{"formula": "isolated TiO2(112) slab of 6 cation layers cleaved from bulk anatase (I41/amd)", "case": "with 4 H2O taken up on each face per 29 Å² cell", "xc": "r²SCAN+rVV10", "remark": "not checked against measurements; some molecules are loosely bound and turn easily; sensitive to the arrangement of H; the k-mesh can miss a band edge", "ionisation energy (mean of both faces) [eV]": 7.30, "electron affinity (mean of both faces) [eV]": 4.52, "calculated band gap (counting any surface states) [eV]": 2.78}
{"formula": "unsupported (001) nanosheet comprising 8 cationic layers of orthorhombic Pca21-ZrO2", "case": "polar axis c, with 2 H2O taken up on each face per 27 Å² cell, faces named by its polarization as cut", "xc": "one-shot HSE06 on r²SCAN+rVV10 orbitals and geometries", "remark": "not checked against measurements; the film left that phase as it relaxed, and what it became depends on the search; sensitive to the arrangement of H; the k-mesh can miss a band edge", "ionisation energy (polarization's positive face) [eV]": 5.93, "ionisation energy (polarization's negative face) [eV]": 6.60, "electron affinity (polarization's positive face) [eV]": 0.50, "electron affinity (polarization's negative face) [eV]": 1.16, "calculated band gap (counting any surface states) [eV]": 5.43}
{"formula": "a free-standing (211) film of 5 cation layers cut from antipolar orthorhombic (Pbca) HfO2", "case": "indexed on a 10.0 × 5.2 × 5.0 Å cell, at -3% biaxial strain, bare", "xc": "one-shot HSE06 on r²SCAN+rVV10 orbitals and geometries", "remark": "not checked against measurements; the k-mesh can miss a band edge", "ionisation energy (mean of both faces) [eV]": 8.05, "electron affinity (mean of both faces) [eV]": 2.51, "calculated band gap (counting any surface states) [eV]": 5.55}
{"formula": "unsupported (111) nanosheet comprising 5 cationic layers of orthorhombic Pca21-Hf0.5Zr0.5O2", "case": "polar axis c, Hf and Zr in alternate planes, with 1 × (O replaced by N on the positive face and O replaced by F on the negative face) per 45 Å² cell", "xc": "r²SCAN+rVV10", "remark": "the same calculation in HSE06 missed its lab check; the k-mesh can miss a band edge", "ionisation energy (from the bulk band edge, polarization's positive face) [eV]": 6.90, "ionisation energy (from the bulk band edge, polarization's negative face) [eV]": 7.16}
{"formula": "c-CeO2(110) (fluorite, Fm-3m, free-standing slab, 3 cation layers)", "case": "bare", "xc": "HSE06 on r²SCAN+rVV10 geometries", "remark": "this method missed its lab check; the k-mesh can miss a band edge", "ionisation energy (from the bulk band edge, mean of both faces) [eV]": 5.92}
{"formula": "freestanding GaN thin film with (10-10) orientation and 6 cation layers derived from the wurtzite structure (P63mc)", "case": "2×1 cell, with 5 H2O taken up on each face per 33 Å² cell", "xc": "r²SCAN+rVV10", "remark": "the same calculation in HSE06 missed its lab check; some molecules are loosely bound and turn easily; sensitive to the arrangement of H; the k-mesh can miss a band edge", "ionisation energy (from the bulk band edge, mean of both faces) [eV]": 6.96}
{"formula": "vacuum-separated Hf0.5Zr0.5O2 (-111) slab containing 6 cation layers and constructed from the monoclinic structure (space group P21/c)", "case": "Hf and Zr in alternate planes, bare, doped with 2 Y for Hf and 1 O vacancy per 44 Å² cell, dopants in the outermost cation layer", "xc": "r²SCAN+rVV10", "remark": "not checked against measurements; the k-mesh can miss a band edge", "ionisation energy (face near the dopants) [eV]": 5.71, "ionisation energy (far face) [eV]": 6.83, "electron affinity (face near the dopants) [eV]": 1.79, "electron affinity (far face) [eV]": 2.91, "calculated band gap (counting any surface states) [eV]": 3.92}
{"formula": "a free-standing (101) film of 6 cation layers cut from rutile (P42/mnm) SnO2", "case": "at +2% biaxial strain, bare", "xc": "one-shot HSE06 on r²SCAN+rVV10 orbitals and geometries", "remark": "not checked against measurements; the k-mesh can miss a band edge", "ionisation energy (mean of both faces) [eV]": 8.29}
{"formula": "slab model of the tetragonal ZrO2 (101) surface (P42/nmc, free-standing, 6 cation layers)", "case": "indexed on a 3.6 × 3.6 × 5.2 Å cell, bare, doped with 1 Si for Zr per 45 Å² cell, dopants in the second cation layer", "xc": "one-shot HSE06 on r²SCAN+rVV10 orbitals and geometries", "remark": "not checked against measurements; the k-mesh can miss a band edge", "ionisation energy (face near the dopants) [eV]": 8.01, "ionisation energy (far face) [eV]": 7.89, "electron affinity (face near the dopants) [eV]": 2.50, "electron affinity (far face) [eV]": 2.38, "calculated band gap (counting any surface states) [eV]": 5.51}